DFT results

compound & system & method & remark & result \\
\hline
bare Ru(0001) & reaction [C4H9N]H* + Ru(EtCp)2 → [C4H9N]Ru(EtCp)* + EtCpH (Ru(EtCp)2 = bis(ethylcyclopentadienyl)ruthenium) at a full inhibitor layer of butylamine (bound by BuNH2 → C4H10N* + ½ H2; 2.5 per nm²), 1.57 nm² cell, gas at 10 Pa & transition-state theory on rev-vdW-DF2//r²SCAN+rVV10 & not checked against measurements; an unconfirmed saddle; the product can fall back, so it assumes a further step that takes 1 s; the separated products may be too high; with estimated vibrations & log10 of the site-normalised net rate (s⁻¹) at 150 °C, parallel reactions not considered -25.5; log10 of the site-normalised net rate (s⁻¹) at 250 °C, parallel reactions not considered -20.6; log10 of the site-normalised net rate (s⁻¹) at 350 °C, parallel reactions not considered -17.1 \\
amorphous Si3N4 with 4.3 NH2 and 4.3 NH per nm², carrying the product of N-H* + Ru(EtCp)2 → N-Ru(EtCp)* + EtCpH & reaction Ru(EtCp)* + H2 → RuH* + EtCpH, 1.16 nm² cell, gas at 10 Pa & transition-state theory on optB88-vdW//r²SCAN+rVV10 & not checked against measurements; a structure isn't fully relaxed; its edge-sharing tetrahedra may be unusually reactive; one patch of a glass that a learned potential made; the precursor's own reaction is doubtful; the product can fall back, so it assumes a further step that takes 1 s; the slab has a lower form; with estimated vibrations & log10 of the site-normalised net rate (s⁻¹) at 150 °C, parallel reactions not considered -19.5; log10 of the site-normalised net rate (s⁻¹) at 250 °C, parallel reactions not considered -18.0; log10 of the site-normalised net rate (s⁻¹) at 350 °C, parallel reactions not considered -16.9; log10 of the site-normalised net rate (s⁻¹) at 450 °C, parallel reactions not considered -14.5 \\